* a free-standing (001) film of 2 cation layers cut from tetragonal (P42/nmc) HfO2, indexed on a 3.6 × 3.6 × 5.2 Å cell, with 2 × (O replaced by 2 F) on each face per 25 Å² cell: r2SCAN+rVV10 (remark: not checked against measurements; the film left that phase as it relaxed, and what it became depends on the search) avg. bond length (cation layer no. 1 from the surface, top/bottom avg.) 2.086 Å